HSE06@PBE predicts that a 2D sheet of gallium(II) sulfide (2L, parallel, top-layer S over bottom-layer Ga) has a calculated bandgap energy of 2.8 eV.
PBE+D3(BJ) gives a 2D sheet of magnesium iodide an electron affinity χ of 2.7 eV.
r2SCAN+rVV10 gives the cobalt silicide Co₃Si₂ (space group P6̄m2, no. 187) (remark: doubtful: it includes the strain energy of another functional's geometry) a formation energy from the elements of -0.2 eV/atom.
SCAN predicts that MnP-type rhodium germanide has a DOS within ~0.4 eV of EF of 0.418 states/eV per atom.
revTPSS gives a 2D sheet of germanium carbide (two monolayers stacked with a 180° twist, carbon above carbon) a calculated minimum direct energy gap of 1.954 eV.
LDA gives MoVSe4 (space group P-6m2) a maximum atom-resolved spin moment of 0.586 Bohr magnetons.
r2SCAN predicts that α-ThSi2-type LaSi2 (space group I41/amd) has a calculated bandgap energy of 0.0 eV. In experiments on LaSi2 (I41/amd), the band gap is 0 eV (tetragonal, a metal, no gap).
revPBE gives ZrTi intermetallic (space group P3̄m1, no. 164) (superlattice, 2/2 stacking) a mean atomic volume of 21 Å³ per atom.
PET-OMAD-S+D3(BJ) (machine-learned potential) gives Cs2Ca2Br3Cl3 (space group P-6m2) (1 + 1 superlattice) a mean atomic volume of 32 Å³ per atom.
PBEsol predicts that BAlSbAs (space group Pm, no. 6) (superlattice, 1/1 stacking) has a mass per unit volume of 4.749 g/cm3, an avg. NN distance rNN of 2.250 angstrom, a cell parameter a of 6.517 angstrom, a unit-cell edge length b of 3.813 angstrom, a lattice parameter c of 6.599 angstrom and a conventional unit-cell parameter β of 90.09 °.
PBEsol gives Sc₂TaNbRu₂Fe₂ (space group P4mm, no. 99) (superlattice, 1/1 stacking) a mean atomic volume of 15 Å³ per atom.
LDA predicts that a sheet of CrPI (two layers, turned 180°, P over Cr) has a net spin moment of 0.6 μB/atom.
PBEsol predicts that TiGeO₄ (space group I4̄m2, no. 119) (superlattice, 1/1 stacking) has a maximum phonon frequency at Γ (simulation cell) of 743.4 1/cm.
PBEsol gives the gallium aluminum phosphide GaAlP₂ (space group R3m, no. 160) a mean atomic volume of 20 Å³ per atom.
optB86b-vdW gives TiRuPtCu (space group Pmmm) (remark: doubtful: it includes the strain energy of another functional's geometry) a formation energy from the elements of -0.5 eV/atom.
PBE0@PBE gives NaLiTaNbO₆ (space group R3, no. 146) (superlattice, 1/1 stacking) a calculated bandgap energy of 5.9 eV.
r2SCAN+D3(BJ) gives a 2D sheet of tin disulfide (parallel-stacked bilayer with S directly above non-interfacial S) an electron affinity χ of 5.1 eV.
LDA predicts that a 2D sheet of GeBiSbS₄ (remark: doubtful: it includes the strain energy of another functional's geometry) has a formation energy from the elements of -0.3 eV/atom.
LDA predicts that Li₂Al₃Ag₃ intermetallic (space group Pmmn, no. 59) (superlattice, 2/2 stacking) has a DOS within ~0.4 eV of EF of 0.285 states/eV per atom.
PBE+D3(BJ) gives a 2D sheet of tantalum disulfide (two monolayers stacked with a 180° twist, sulfur above sulfur) a workfunction of 5.9 eV.
PBE+D3(BJ) predicts that a 2D sheet of indium monosulfide (bilayer, 180° twist, S above a hollow site) has a bilayer binding energy of 0.285 J/m^2.
r2SCAN predicts that AlGaNP (space group Pm, no. 6) (superlattice, 1/1 stacking) (remark: doubtful: it includes the strain energy of another functional's geometry) has a formation energy from the elements of -0.6 eV/atom.
PET-OMat-S (machine-learned potential) gives TaWCN (space group P3m1, no. 156) (superlattice, 1/1 stacking) a formation energy from the elements of 0.0 eV/atom.
PET-MAD-S 1.6 (machine-learned potential) gives the titanium aluminum indium nitride Ti₄AlInN₂ (space group P6̄m2, no. 187) (superlattice, 1/1 stacking) a B0 of 138 GPa.
LDA predicts that the molybdenum chromium aluminum carbide MoCrAlC (space group P6₃mc, no. 186) has a mean atomic volume of 12 Å³ per atom.
PBEsol gives Eu₂SeTe (space group P4/mmm, no. 123) a cell parameter a of 4.373 angstrom, a lattice parameter c of 6.189 angstrom, a mass per unit volume of 7.163 g/cm3, an avg. NN distance rNN of 3.092 angstrom and a mean nearest-neighbour (NN) distance of selenium for a coordination number of 6 of 3.093 angstrom.
PBE gives strontium digermanide (space group P6/mmm, no. 191) (remark: doubtful: it includes the strain energy of another functional's geometry) a formation energy from the elements of -0.5 eV/atom.
PET-OMAD-S (machine-learned potential) predicts that HfTiZr2N4 (space group P-6m2) (1 + 1 superlattice) has a G_Hill of 143.8 GPa, an isotropic Young's modulus in the Voigt–Reuss–Hill (VRH) scheme of 360.4 GPa, an elastic tensor component C11 of 447.1 GPa, an elastic tensor component C12 of 153.5 GPa, an elastic tensor component C13 of 124.7 GPa and an elastic tensor component C33 of 490.4 GPa.
r2SCAN predicts that the zinc cadmium sulfide ZnCdS₂ (space group Pmmn, no. 59) (superlattice, 4/4 stacking) has a mass per unit volume of 5.485 g/cm3, an avg. NN distance rNN of 2.569 angstrom, a cell parameter a of 3.685 angstrom, a unit-cell edge length b of 5.310 angstrom, a lattice parameter c of 14.97 angstrom and a mean nearest-neighbour (NN) distance of cadmium for a coordination number of 6 of 2.700 angstrom.
PET-OMAD-S (machine-learned potential) gives ZrTi₂VSi₂Ge₂ (space group Pmmm, no. 47) (superlattice, 2/2 stacking) a formation energy from the elements of -0.5 eV/atom.
revPBE+D3(BJ) gives α-calcium a DOS within ~0.4 eV of EF of 1.154 states/eV per atom.
AM05 gives NbWCN (space group Pmm2, no. 25) a DOS within ~0.4 eV of EF of 0.155 states/eV per atom.